Calculated properties

Formula	Symmetry	Case	Method	Remark	Result	experimental value
gaseous WF2Cl3	-	name: trichlorodifluorotungsten	binary-encounter-Bethe (BEB) theory on Hartree-Fock orbitals with an ωB97M-V threshold	not checked against measurements; Hartree-Fock's electronic state may differ from DFT's	peak total electron-impact ionization cross section 13.9 Å²; electron energy at the peak of the ionization cross section 83 eV	-
CF2 adsorbed on fluorinated rutile SnO2(110), with 4.7 terminal F and 4.7 bridging F per nm²	-	coverage 0.78 per nm², intact	ωB97M-V//r²SCAN+rVV10	not checked against measurements; depends on the slab's thickness; at best metastable, as a reacted form is lower in r2SCAN+rVV10; a bond of the surface opens	adsorption energy (negative if bound) -0.57 eV	-
gas-phase dissociative electron attachment e⁻ + Si(O)HMe → Si(O)H⁻ + CH3	-	-	ωB97M-V//ωB97X-D3(BJ)	not checked against measurements	thermochemical threshold energy at 0 K 1.59 eV	-
cubic GaAs	-	Sn substituting for Ga (Sn_Ga)	HSE06 + a hydrogenic model with r²SCAN's band mass	spin-orbit coupling matters here, and is left out; this method missed its lab check	transition level above valence band (+1/0) 1.36 eV; transition level below conduction band (+1/0) 0.00 eV	GaAs (F-43m): defect level below the conduction band = 0.00582 eV (for Sn, donor); GaAs (zincblende, F-43m): defect level below the conduction band = 0.006 eV (for Sn, donor)
gas-phase reaction MoO2Br2 + SiH3OSiOSiH3 → MoO2(SiBr(OSiH3)2)Br	-	second reactant: a molecular model of a twofold Si, which is a silylene; surface modeled: silica	r²SCAN-D4//ωB97X-D3(BJ)	not checked against measurements; a species has a lower, rearranged form	reaction enthalpy at 298 K -126.1 kJ/mol	-
short-circuited Ta(110)/HfO2(001)/Ta(110) capacitor with a polar Pca2_1 film	-	monodomain film of 8 cation layers, body-centered cubic tantalum strained to match it, abrupt interfaces, cubic fluorite as the nonpolar reference	LDA on r²SCAN+rVV10 geometries	the same calculation in HSE06 missed its lab check	electron barrier (interface that the polarization points away from) 1.11 eV; electron barrier (interface that the polarization points toward) 1.56 eV; hole barrier (interface that the polarization points away from) 3.22 eV; hole barrier (interface that the polarization points toward) 2.78 eV	-
the aqueous oxidation of the Si-Si bond of SiH2(OH)-SiH2BH3⁻ (a cluster model of boron-doped silicon) by H2O2	-	3 further explicit waters, etchant at 1 mol/L, multistep oxidation	DLPNO-CCSD(T)/CBS//B3LYP-D4 plus ωB97M-V/SMD solvation	this method missed its lab check	Gibbs energy barrier at 25 °C (largest rise from the reactants or any minimum reached first) 120.8 kJ/mol; log10 of the Eyring rate per bond in s⁻¹ (25 °C, 1 mol/L of etchant) -8.4	-
rutile GeO2	P4_2/mnm	Si substituting for Ge (Si_Ge), BTE-RTA at 300 K, neutral defect density of 1e20 cm^-3	HSE06 (partly with r²SCAN force constants) + T-matrix and Boltzmann transport	the same calculation in r2SCAN missed its lab check	phonon frequency (below which 50% of the heat is carried) 3.9 THz; phonon mean free path (below which 50% of the heat is carried) 75 nm	-
formation of 2 O* from surface-bound O2 on the (111) facet of Ir with an adlayer of 1.9 acetylacetonate ligands per nm²	-	1.61 nm² cell, acac: acetylacetonate	optB88-vdW//rev-vdW-DF2	the same calculation in rev-vdW-DF2 missed its lab check on clean surfaces' barriers; the barrier may be too high, as the path starts above the reactants' lowest state; any barrier to entering the layer is left out	energy of the transition state relative to the gas-phase reactant -1.61 eV	-
adsorbed SiF3I on Si-terminated TaSi2(10-12)	-	-	detailed balance with unit sticking on optB88-vdW//rev-vdW-DF2	the same calculation in rev-vdW-DF2 missed its lab check on binding energies	log10 of the desorption rate constant in s⁻¹ (200 °C) 12.2; log10 of the desorption rate constant in s⁻¹ (300 °C) 12.8; log10 of the desorption rate constant in s⁻¹ (400 °C) 13.2	-
beryllium and tin co-doped zinc blende GaN, 16.7 at.% Be and 16.7 at.% Sn on the cation sublattice	-	stress-free, Ga32Be8Sn8N48 SQS supercell, one configuration	r²SCAN+rVV10	not checked against measurements	energy relative to the wurtzite phase -6.2 meV per formula unit	-
SiCl4 adsorbed on the (0001) face of β-Si3N4 carrying 6.0 × 10¹⁴ cm⁻² NH2 and 6.0 × 10¹⁴ cm⁻² NH	-	molecularly adsorbed at 0.67 per nm²	r²SCAN+rVV10	-	shortest bond from adsorbate Si to surface N 1.84 Å; shortest hydrogen bond (N-H···Cl, from the surface's H to the acceptor) 2.40 Å; largest change in Si-Cl bond length on adsorption 0.204 Å	-
Mg-Ta co-doped wurtzite AlN with 16.7% Mg and 8.33% Ta on the cation sites	-	stress-free, Al36Mg8Ta4N48 SQS supercell, one configuration	HSE06 hybrid DFT	not checked against measurements	lattice constant a 3.182 Å; lattice constant c 5.021 Å	-
single gas-phase pair of neutral Xe and Ba atoms	-	lowest-lying state found, measured from the free-atom dissociation limit	scalar-relativistic PBE0	not checked against measurements	interaction energy (0.35 Å apart) 10629.9 eV; interaction energy (0.4 Å apart) 7362.6 eV; interaction energy (0.45 Å apart) 5268.9 eV; interaction energy (0.5 Å apart) 3832.9 eV; interaction energy (0.6 Å apart) 2106.4 eV; interaction energy (0.7 Å apart) 1285.5 eV	-
the reaction CCHCHCHC(C)CHC* + O* → CCHC(C)CHCHCC* + OH* on Ru(0001)	-	-	RPBE//rev-vdW-DF2	-	activation barrier from the separately adsorbed reactants 2.02 eV	-
4H-SiC	P6_3mc	C vacancy defect (Vac_C), C_k site, net magnetic moment 0 μB when the charge is 0 and 1 μB when it is -1	HSE06 hybrid DFT	one charge is never the lowest (negative U); such values missed their lab check	relaxation energy (charge 0, from the geometry of charge -1) 0.69 eV; Huang Rhys factor (charge 0, from the geometry of charge -1) 18; effective phonon energy (charge 0, along the 0/-1 configuration coordinate) 34 meV; relaxation energy (charge -1, from the geometry of charge 0) 0.53 eV; Huang Rhys factor (charge -1, from the geometry of charge 0) 17; effective phonon energy (charge -1, along the 0/-1 configuration coordinate) 28 meV	-
free-standing (011) slab of polar orthorhombic (Pca21) Hf0.5Zr0.5O2 with 8 cation layers	-	polar axis: c, cation order: alternating Hf/Zr planes, cell: 1×2 (75 Å²), positive face: 3 F⁻ added per cell, negative face: 3 O replaced with F per cell	one-shot HSE06 on r²SCAN+rVV10 orbitals and geometries	not checked against measurements; the k-mesh can miss a band edge	electron affinity (from the bulk band edge, polarization's positive face) 2.11 eV; electron affinity (from the bulk band edge, polarization's negative face) 2.11 eV	-
gas-phase reaction SbCl3(NH2Me) → SbCl3 + MeNH2	-	-	ωB97M-V//PBE0-D3(BJ)	not checked against measurements	bond dissociation enthalpy at 298 K 51.7 kJ/mol; Gibbs energy of reaction at 298 K and 1 bar 9 kJ/mol; Gibbs energy of reaction at 500 K and 1 bar -22 kJ/mol; Gibbs energy of reaction at 700 K and 1 bar -52 kJ/mol	-
fluorinated hexagonal wurtzite (P6_3mc) ZnO(10-10) with 11.9 F/nm²	-	top Zn atom (originally bonded to 4 F and 1 O) carrying 1 THF, simulation cell with a 1.34 nm² cross-section parallel to the surface	r²SCAN+rVV10	the surface is metastable, as it has a lower form	Bader charge of the Zn atom 1.47 e; total Bader charge of the ligands 0.08 e; outward displacement of the Zn atom 0.26 Å; length of the Zn atom's shortest bond to the surface 1.95 Å; number of the Zn atom's remaining bonds to the surface 4	-
diamond-cubic Ge	Fd-3m	Sr substitutional (Sr_Ge), Δμ_i = 0 for all elements, relative to the elemental phases	rev-vdW-DF2 with HSE06 band edges	an unsure finite-size correction; not converged with the cell's size; not checked against measurements	formation energy with Fermi level in mid gap 1.34 eV; most stable charge with Fermi level in mid gap -2 e	-
amorphous form of InGaZnO4	-	O atom (bonded to 2 In and 1 Ga; 3.16 Å from the defect) at an O vacancy (charge +2; the missing O was bonded to 2 In, 1 Ga and 1 Zn; nearest metals In at 2.3 Å, In at 2.3 Å, Zn at 2.5 Å, Ga at 2.9 Å and Ga at 3.2 Å)	r2SCAN meta-GGA	such values missed their lab check; a learned potential made the glass	quadrupole coupling C_Q of ¹⁷O 5.18 MHz; field-gradient asymmetry η 0.43	-
the gas-phase dissociative electron attachment e⁻ + ZrO2 → ZrO⁻ + O	-	-	B2GP-PLYP-D3(BJ)//ωB97X-D3(BJ)	not checked against measurements	thermochemical threshold energy at 0 K 5.45 eV	-
gas-phase reaction SiMe3(OMe) + H2O → SiMe3(OH) + MeOH	-	-	CCSD(T)//PBE0-D3(BJ)	not checked against measurements; the barrier from the reactants' complex may be much higher	activation enthalpy at 298 K (one step, from separated reactants) 125.6 kJ/mol	-
[Ge(C2H4NO2)(OH)3(H2O)] in water	-	octahedral, singlet, ligand bound by 1 amine N and 1 carboxyl O; ligand, in any protonation state: glycinate	B3LYP-D4/C-PCM with 12 explicit outer waters	-	mean bond length from Ge to the ligand's carboxyl O 1.942 Å; mean bond length from Ge to the ligand's amine N 2.051 Å; mean bond length from Ge to hydroxide 1.859 Å; mean bond length from Ge to water 2.046 Å; number of hydrogen bonds donated to the outer waters 5; number of hydrogen bonds accepted from the outer waters 7	-
wurtzite GaN with La on 33.3% of the cation sites	-	(0001) film at -3% biaxial strain, one quasi-random Ga32La16N48 cell	DFT-LDA	the same calculation in r2SCAN+rVV10 missed its lab check	optical permittivity perpendicular to c 7.54; optical permittivity along c 7.74	-
perovskite SrTiO3	-	(110) film at -3% biaxial strain, space group Imm2	r²SCAN+rVV10	not checked against measurements	mean bond length of Sr 2.680 Å; shortest bond of Sr 2.536 Å; effective coordination number of Sr 11.0; largest displacement of Sr from its ideal site 0.03 Å; mean bond length of Ti 1.931 Å; shortest bond of Ti 1.905 Å	-
monoclinic (P21/c) ZrO2 with N on 3.12% of the anion sites and compensating vacancies on 1.56% of the O sites	-	clamped to the polar phase's (001) plane at 0% biaxial strain, in its own lowest orientation, Zr32O61N2 cell	r²SCAN+rVV10	-	volume per cation site 34.92 Å³; mean in-plane stress (positive if tensile) -1.1 GPa	-
single gas-phase pair of neutral P and Sb atoms	-	lowest-lying state found, measured from the free-atom dissociation limit	scalar-relativistic CCSD(T)	not checked against measurements	interaction energy (1.3 Å apart) 37.02 eV; interaction energy (1.4 Å apart) 23.67 eV; interaction energy (1.5 Å apart) 14.21 eV; interaction energy (1.6 Å apart) 7.607 eV; interaction energy (1.8 Å apart) 0.190 eV; interaction energy (2 Å apart) -2.703 eV	-
wurtzite AlN co-doped with Si on 8.33% of cation sites and C on 8.33% of anion sites	-	stress-free, Al44Si4C4N44 SQS supercell, one configuration	DFT (PBEsol)	the same calculation in r2SCAN+rVV10 missed its lab check	electromechanical coupling kt² 7.6 %	-
gaseous SnS2	-	name: tin disulfide	ωB97M-V//ωB97X-D3(BJ)	-	change in the cation's energy on relaxing from the neutral's geometry -0.09 eV; change in the anion's energy on relaxing from the neutral's geometry -1.29 eV	-
unimolecular decomposition of gaseous Ga(CF3)⁻ to CF3 and the atomic anion Ga⁻	-	-	ωB97M-V//ωB97X-D3(BJ)	not checked against measurements; an atom's spin-orbit lowering may be too small	dissociation energy at 0 K 3.24 eV	-
amorphous InGaZnO_x (In/Ga/Zn molar ratio 5/1/3)	-	O atom (bonded to 3 In and 1 Zn at 1.98 to 2.22 Å), sample 3, generated by quenching, no defect introduced	LAK on r²SCAN geometries	such values missed their lab check; a learned potential made the glass	quadrupole coupling C_Q of ¹⁷O 1.64 MHz	-